{"formula": "SnSe₂", "sg": "R3̄m", "xc": "HSE06", "calculated band-gap energy [eV]": 0.96, "expt.": "SnSe2 (phase not stated): band gap 1.0 eV (indirect, bulk)"}
{"formula": "TiSnTe₄", "sg": "P3m1", "xc": "r2SCAN+rVV10", "density of states within about 0.2 eV of the Fermi energy [states/eV per atom]": 0.426}